DFT results

an O vacancy near the interface of amorphous SiO2 on amorphous InGaZnO4 (model 2), 5.4 Å into the amorphous SiO2 from interface 1, total charge 0, reaction: Si-Si + HF → Si-F + H-Si; r2SCAN meta-GGA (remark: one path at one site in one model; only H's modes are counted; not checked against measurements); zero-point correction to the forward barrier (with hydrogen): -0.132 eV; zero-point correction to the forward barrier (with deuterium): -0.094 eV; zero-point correction to the reverse barrier (with hydrogen): -0.109 eV; zero-point correction to the reverse barrier (with deuterium): -0.077 eV; zero-point correction to the reaction energy (with hydrogen): -0.024 eV; zero-point correction to the reaction energy (with deuterium): -0.017 eV
a Si dangling bond (backed by two Si and one O) near the interface of SiO2 on Si(001), 1.2 Å into the Si from interface 1, total charge 0, reaction: Si-H + H′2 → Si-H′ + HH′; r2SCAN meta-GGA (remark: one path at one site in one model; only H's modes are counted; the same calculation in HSE06 missed its lab check); zero-point correction to the forward barrier (with hydrogen): 0.028 eV; zero-point correction to the forward barrier (with deuterium): 0.020 eV; zero-point correction to the reverse barrier (with hydrogen): -0.060 eV; zero-point correction to the reverse barrier (with deuterium): -0.042 eV; zero-point correction to the reaction energy (with hydrogen): 0.088 eV; zero-point correction to the reaction energy (with deuterium): 0.062 eV
a C dangling bond (backed by three Si) near the interface of SiO2 on the polar faces of 4H-SiC, 0.8 Å into the 4H-SiC from interface 2, the C face, (000-1), of 4H-SiC against SiO2, total charge 0, reaction: C-H + H2O → C-OH + H2; r2SCAN meta-GGA (remark: one path at one site in one model; the reactants have a lower arrangement; only H's modes are counted, with one too many at the saddle; not checked against measurements); zero-point correction to the forward barrier (with hydrogen): -0.182 eV; zero-point correction to the forward barrier (with deuterium): -0.129 eV; zero-point correction to the reverse barrier (with hydrogen): 0.108 eV; zero-point correction to the reverse barrier (with deuterium): 0.076 eV; zero-point correction to the reaction energy (with hydrogen): -0.290 eV; zero-point correction to the reaction energy (with deuterium): -0.205 eV
oxygen vacancy near the a-Al2O3/a-In3GaZn2O8 interface, 1.7 Å into the amorphous In3GaZn2O8 from interface 2, total charge +1, reaction: H in the O vacancy → the vacancy + H on a nearby anion; r2SCAN meta-GGA (remark: one path at one site in one model; only H's modes are counted; not checked against measurements); zero-point correction to the forward barrier (with hydrogen): -0.061 eV; zero-point correction to the forward barrier (with deuterium): -0.043 eV; zero-point correction to the reverse barrier (with hydrogen): -0.174 eV; zero-point correction to the reverse barrier (with deuterium): -0.123 eV; zero-point correction to the reaction energy (with hydrogen): 0.113 eV; zero-point correction to the reaction energy (with deuterium): 0.080 eV
threefold-coordinated Ga atom with one dangling bond and three N neighbours, near the interface between Si3N4 and the polar faces of GaN, 0.6 Å into the GaN from interface 1, the Ga face, (0001), of GaN against Si3N4, total charge 0, reaction: Ga-H + H′2 → Ga-H′ + HH′; r2SCAN meta-GGA (remark: one path at one site in one model; only H's modes are counted; not checked against measurements); zero-point correction to the forward barrier (with hydrogen): -0.065 eV; zero-point correction to the forward barrier (with deuterium): -0.046 eV; zero-point correction to the reverse barrier (with hydrogen): -0.064 eV; zero-point correction to the reverse barrier (with deuterium): -0.046 eV; zero-point correction to the reaction energy (with hydrogen): 0.000 eV; zero-point correction to the reaction energy (with deuterium): 0.000 eV
host-network oxygen near the interface of a-In3GaZn2O8 covered by a-HfO2, 0.7 Å into the amorphous In3GaZn2O8 from interface 2, total charge +1, reaction: O-H → H on another O, sought towards the channel's middle; r2SCAN meta-GGA (remark: one path at one site in one model; the end is hardly a minimum; only H's modes are counted, with one too many at the saddle; not checked against measurements); zero-point correction to the forward barrier (with hydrogen): -0.092 eV; zero-point correction to the forward barrier (with deuterium): -0.065 eV; zero-point correction to the reverse barrier (with hydrogen): -0.080 eV; zero-point correction to the reverse barrier (with deuterium): -0.057 eV; zero-point correction to the reaction energy (with hydrogen): -0.012 eV; zero-point correction to the reaction energy (with deuterium): -0.009 eV
regular Al-O bond near the interface of Al2O3 on GaN(0001), 1.6 Å into the amorphous Al2O3 from interface 1, the Ga face, (0001), of GaN against Al2O3, total charge 0, reaction: Al-O + H2O → Al-OH + H-O; r2SCAN meta-GGA (remark: one path at one site in one model; the bonds that change differ from those named; a higher saddle may be missing; more than one step, with one saddle converged; only H's modes are counted; not checked against measurements); zero-point correction to the forward barrier (with hydrogen): -0.057 eV; zero-point correction to the forward barrier (with deuterium): -0.040 eV; zero-point correction to the reverse barrier (with hydrogen): -0.023 eV; zero-point correction to the reverse barrier (with deuterium): -0.016 eV; zero-point correction to the reaction energy (with hydrogen): -0.033 eV; zero-point correction to the reaction energy (with deuterium): -0.024 eV
a Ge dangling bond (backed by two Ge and one O) near the interface of Al2O3 on Ge(001), 0.3 Å into the Ge from interface 2, the lower (001) face of Ge against Al2O3, total charge +1, reaction: Ge-H + H on an anion → bare Ge + H2; r2SCAN meta-GGA (remark: one path at one site in one model; only H's modes are counted; not checked against measurements); zero-point correction to the forward barrier (with hydrogen): -0.132 eV; zero-point correction to the forward barrier (with deuterium): -0.093 eV; zero-point correction to the reverse barrier (with hydrogen): -0.021 eV; zero-point correction to the reverse barrier (with deuterium): -0.015 eV; zero-point correction to the reaction energy (with hydrogen): -0.110 eV; zero-point correction to the reaction energy (with deuterium): -0.078 eV
SiO2 on strained Si0.5Ge0.5(001), lattice-matched in-plane to Si, Si dangling bond (backed by two Si and one Ge, a model of the Pb1 centre) near the interface, 1.0 Å into the Si0.5Ge0.5 from interface 1, total charge +1, reaction: Si-H + H in a bond of the channel → bare Si + H2; r2SCAN meta-GGA (remark: one path at one site in one model; the reactants have a lower arrangement; only H's modes are counted; the same calculation in HSE06 missed its lab check); zero-point correction to the forward barrier (with hydrogen): -0.070 eV; zero-point correction to the forward barrier (with deuterium): -0.050 eV; zero-point correction to the reverse barrier (with hydrogen): 0.010 eV; zero-point correction to the reverse barrier (with deuterium): 0.007 eV; zero-point correction to the reaction energy (with hydrogen): -0.080 eV; zero-point correction to the reaction energy (with deuterium): -0.057 eV
normal Ge-Ge bond near the interface between nitrided GeO2 and Ge(001), 1.1 Å into the Ge from interface 2, total charge 0, reaction: among the atoms of Ge-Ge + H2O, a step that breaks Ge-Ge and O-H and forms Ge-H and Ge-H; r2SCAN meta-GGA (remark: one path at one site in one model; a more direct path may be much lower; only H's modes are counted; not checked against measurements); zero-point correction to the forward barrier (with hydrogen): -0.187 eV; zero-point correction to the forward barrier (with deuterium): -0.133 eV; zero-point correction to the reverse barrier (with hydrogen): -0.059 eV; zero-point correction to the reverse barrier (with deuterium): -0.042 eV; zero-point correction to the reaction energy (with hydrogen): -0.129 eV; zero-point correction to the reaction energy (with deuterium): -0.091 eV
oxygen vacancy near the a-Al2O3/a-InGaZn4O7 interface, 0.7 Å into the amorphous Al2O3 from interface 1, total charge +1, reaction: H in the O vacancy → the vacancy + H on a nearby anion; r2SCAN meta-GGA (remark: one path at one site in one model; the products have a lower arrangement; only H's modes are counted; not checked against measurements); zero-point correction to the forward barrier (with hydrogen): -0.068 eV; zero-point correction to the forward barrier (with deuterium): -0.048 eV; zero-point correction to the reverse barrier (with hydrogen): -0.169 eV; zero-point correction to the reverse barrier (with deuterium): -0.120 eV; zero-point correction to the reaction energy (with hydrogen): 0.101 eV; zero-point correction to the reaction energy (with deuterium): 0.072 eV
a regular Si-O bond near the interface of Al2O3 on Si(001), 0.0 Å into the Si from interface 1, the upper (001) face of Si against Al2O3, total charge 0, reaction: Si-O + H2 → Si-H + H-O; r2SCAN meta-GGA (remark: one path at one site in one model; only H's modes are counted; not checked against measurements); zero-point correction to the forward barrier (with hydrogen): 0.045 eV; zero-point correction to the forward barrier (with deuterium): 0.032 eV; zero-point correction to the reverse barrier (with hydrogen): -0.100 eV; zero-point correction to the reverse barrier (with deuterium): -0.071 eV; zero-point correction to the reaction energy (with hydrogen): 0.146 eV; zero-point correction to the reaction energy (with deuterium): 0.103 eV
regular indium-oxygen bond near the interface of amorphous HfO2 on amorphous InGaZn4O7, 0.7 Å into the amorphous InGaZn4O7 from interface 2, total charge 0, reaction: among the atoms of In-O + HF, a step that breaks Ga-F, Zn-O, Zn-O, Zn-O, O-Hf, Hf-O, Hf-O and O-H and forms Zn-F, Zn-O, Zn-O, O-Hf, O-Hf, Hf-O, Hf-O and O-H; r2SCAN meta-GGA (remark: one path at one site in one model; a more direct path may be much lower; an end point may not be fully relaxed; may include a change elsewhere in the stack; more than one step, with one saddle converged; only H's modes are counted, with one too many at the saddle; not checked against measurements); zero-point correction to the forward barrier (with hydrogen): -0.050 eV; zero-point correction to the forward barrier (with deuterium): -0.036 eV; zero-point correction to the reverse barrier (with hydrogen): -0.047 eV; zero-point correction to the reverse barrier (with deuterium): -0.033 eV; zero-point correction to the reaction energy (with hydrogen): -0.004 eV; zero-point correction to the reaction energy (with deuterium): -0.003 eV
host-network oxygen near the interface of a-InGaZnO4 covered by a-Al2O3, 6.6 Å into the amorphous InGaZnO4 from interface 2, total charge +1, reaction: O-H → H on another O, sought towards the channel's middle; r2SCAN meta-GGA (remark: one path at one site in one model; may include a change elsewhere in the stack; the products have a lower arrangement; only H's modes are counted; not checked against measurements); zero-point correction to the forward barrier (with hydrogen): -0.139 eV; zero-point correction to the forward barrier (with deuterium): -0.098 eV; zero-point correction to the reverse barrier (with hydrogen): -0.124 eV; zero-point correction to the reverse barrier (with deuterium): -0.088 eV; zero-point correction to the reaction energy (with hydrogen): -0.015 eV; zero-point correction to the reaction energy (with deuterium): -0.011 eV
threefold-coordinated Ge with two Si and one Ge neighbours and an unpaired dangling bond, near SiO2 on relaxed Si0.25Ge0.75(001), 0.9 Å into the Si0.25Ge0.75 from interface 1, total charge +1, reaction: Ge-H + H on an anion → bare Ge + H2; r2SCAN meta-GGA (remark: one path at one site in one model; the reactants have a lower arrangement; only H's modes are counted; the same calculation in HSE06 missed its lab check); zero-point correction to the forward barrier (with hydrogen): -0.127 eV; zero-point correction to the forward barrier (with deuterium): -0.090 eV; zero-point correction to the reverse barrier (with hydrogen): 0.018 eV; zero-point correction to the reverse barrier (with deuterium): 0.013 eV; zero-point correction to the reaction energy (with hydrogen): -0.145 eV; zero-point correction to the reaction energy (with deuterium): -0.102 eV
Si3≡Si• dangling bond near the HfSiO4/Si(001) interface, 0.6 Å into the Si from interface 1, the upper (001) face of Si against HfSiO4, total charge 0, reaction: Si• + H2 → Si-H + H; r2SCAN meta-GGA (remark: one path at one site in one model; the released atom ends up bonded, not free; the products have a lower arrangement; only H's modes are counted; the same calculation in HSE06 missed its lab check); zero-point correction to the forward barrier (with hydrogen): -0.143 eV; zero-point correction to the forward barrier (with deuterium): -0.102 eV; zero-point correction to the reverse barrier (with hydrogen): -0.043 eV; zero-point correction to the reverse barrier (with deuterium): -0.031 eV; zero-point correction to the reaction energy (with hydrogen): -0.100 eV; zero-point correction to the reaction energy (with deuterium): -0.071 eV
oxygen vacancy near the a-Al2O3/a-InGa3Zn2O8 interface, 5.2 Å into the amorphous Al2O3 from interface 1, total charge +1, reaction: H in the O vacancy → the vacancy + H on a nearby anion; r2SCAN meta-GGA (remark: one path at one site in one model; only H's modes are counted, with one too many at the saddle; not checked against measurements); zero-point correction to the forward barrier (with hydrogen): -0.059 eV; zero-point correction to the forward barrier (with deuterium): -0.041 eV; zero-point correction to the reverse barrier (with hydrogen): -0.111 eV; zero-point correction to the reverse barrier (with deuterium): -0.079 eV; zero-point correction to the reaction energy (with hydrogen): 0.053 eV; zero-point correction to the reaction energy (with deuterium): 0.037 eV
V_O defect in the vicinity of the interface between a-Al2O3 and the (11-20) surface of ZnO, 0.5 Å into the amorphous Al2O3 from interface 1, total charge 0, reaction: the O vacancy + H2 → 2 H on its cations; r2SCAN meta-GGA (remark: one path at one site in one model; the products have a lower arrangement; only H's modes are counted; not checked against measurements); zero-point correction to the forward barrier (with hydrogen): -0.125 eV; zero-point correction to the forward barrier (with deuterium): -0.088 eV; zero-point correction to the reverse barrier (with hydrogen): -0.118 eV; zero-point correction to the reverse barrier (with deuterium): -0.083 eV; zero-point correction to the reaction energy (with hydrogen): -0.007 eV; zero-point correction to the reaction energy (with deuterium): -0.005 eV
regular hafnium-oxygen bond near the interface of amorphous HfO2 on amorphous SiO2, 2.1 Å into the amorphous HfO2 from interface 1, total charge 0, reaction: Hf-O + H2 → Hf-H + H-O; r2SCAN meta-GGA (remark: one path at one site in one model; only H's modes are counted; not checked against measurements); zero-point correction to the forward barrier (with hydrogen): 0.054 eV; zero-point correction to the forward barrier (with deuterium): 0.038 eV; zero-point correction to the reverse barrier (with hydrogen): -0.123 eV; zero-point correction to the reverse barrier (with deuterium): -0.087 eV; zero-point correction to the reaction energy (with hydrogen): 0.176 eV; zero-point correction to the reaction energy (with deuterium): 0.125 eV
V_O near the SiO2/Si0.75Ge0.25(001) interface, Si0.75Ge0.25 strained to Si, 0.9 Å into the Si0.75Ge0.25 from interface 1, total charge 0, reaction: Si-Si + H2O → Si-OH + H-Si; r2SCAN meta-GGA (remark: one path at one site in one model; only H's modes are counted, with one too many at the saddle; not checked against measurements); zero-point correction to the forward barrier (with hydrogen): -0.134 eV; zero-point correction to the forward barrier (with deuterium): -0.095 eV; zero-point correction to the reverse barrier (with hydrogen): -0.028 eV; zero-point correction to the reverse barrier (with deuterium): -0.020 eV; zero-point correction to the reaction energy (with hydrogen): -0.106 eV; zero-point correction to the reaction energy (with deuterium): -0.075 eV
Si4O5N2 on Si(001), Si dangling bond (backed by three Si, a model of the Pb1 centre) near the interface, 1.0 Å into the Si from interface 2, total charge 0, reaction: Si-H + HF → Si-F + H2; r2SCAN meta-GGA (remark: one path at one site in one model; only H's modes are counted; not checked against measurements); zero-point correction to the forward barrier (with hydrogen): -0.120 eV; zero-point correction to the forward barrier (with deuterium): -0.085 eV; zero-point correction to the reverse barrier (with hydrogen): -0.034 eV; zero-point correction to the reverse barrier (with deuterium): -0.024 eV; zero-point correction to the reaction energy (with hydrogen): -0.087 eV; zero-point correction to the reaction energy (with deuterium): -0.061 eV
Ga DB (As_2O back-bonded) near Al2O3/GaAs(001) with Ga termination, 0.5 Å into the GaAs from interface 2, the lower cation-terminated (001) face of GaAs against Al2O3, total charge +1, reaction: Ga-H + H on an anion → bare Ga + H2; r2SCAN meta-GGA (remark: one path at one site in one model; only H's modes are counted; not checked against measurements); zero-point correction to the forward barrier (with hydrogen): -0.135 eV; zero-point correction to the forward barrier (with deuterium): -0.096 eV; zero-point correction to the reverse barrier (with hydrogen): -0.011 eV; zero-point correction to the reverse barrier (with deuterium): -0.008 eV; zero-point correction to the reaction energy (with hydrogen): -0.124 eV; zero-point correction to the reaction energy (with deuterium): -0.088 eV
a regular O atom near the interface of amorphous HfO2 on amorphous InGa3Zn2O8, 1.0 Å into the amorphous HfO2 from interface 1, total charge +1, reaction: O-H → H on another O, sought towards the channel's middle; r2SCAN meta-GGA (remark: one path at one site in one model; only H's modes are counted; not checked against measurements); zero-point correction to the forward barrier (with hydrogen): -0.143 eV; zero-point correction to the forward barrier (with deuterium): -0.101 eV; zero-point correction to the reverse barrier (with hydrogen): -0.152 eV; zero-point correction to the reverse barrier (with deuterium): -0.108 eV; zero-point correction to the reaction energy (with hydrogen): 0.010 eV; zero-point correction to the reaction energy (with deuterium): 0.007 eV
unsaturated Si bond on an Si atom bonded to one Ge, one O and one Si near the interface of HfO2/SiO2 on Si0.75Ge0.25(001) with the in-plane lattice constant of Si, 0.6 Å into the Si0.75Ge0.25 from interface 1, the upper (001) face of Si0.75Ge0.25 against SiO2, total charge 0, reaction: Si• + HF → Si-F + H; r2SCAN meta-GGA (remark: one path at one site in one model; the released atom ends up bonded, not free; the reactants have a lower arrangement; only H's modes are counted, with one too many at the saddle; not checked against measurements); zero-point correction to the forward barrier (with hydrogen): -0.123 eV; zero-point correction to the forward barrier (with deuterium): -0.087 eV; zero-point correction to the reverse barrier (with hydrogen): -0.010 eV; zero-point correction to the reverse barrier (with deuterium): -0.007 eV; zero-point correction to the reaction energy (with hydrogen): -0.113 eV; zero-point correction to the reaction energy (with deuterium): -0.080 eV